DFT results

Task: estimate the r2SCAN + SOC result for MnSnS₂ (No. 166).
Answer: μ_orb of Mn (spins ∥ c) 0.002 μ_B and Mn orbital moment for magnetization along the a axis 0.002 μ_B

Q: What does r2SCAN + SOC give for CoPt₅ (No. 65)?
A: The μ_orb of Co (spins ∥ c) is 0.039 μ_B and the Co orbital moment for magnetization along the a axis is 0.054 μ_B.

Q: What does r2SCAN + SOC give for PdPt (No. 141)?
A: The μ_orb of Pd (spins ∥ c) is -0.004 μ_B, the μ_orb of Pt (spins ∥ c) is 0.152 μ_B, the Pd orbital moment for magnetization along the a axis is -0.013 μ_B and the Pt orbital moment for magnetization along the a axis is 0.170 μ_B.

Task: estimate the r2SCAN + SOC result for Ni2RhPt (P4/mmm).
Answer: μ_orb of Rh (spins ∥ c) 0.076 μ_B, μ_orb of Pt (spins ∥ c) 0.080 μ_B, Ni orbital moment for magnetization along the a axis 0.041 μ_B and Rh orbital moment for magnetization along the a axis 0.081 μ_B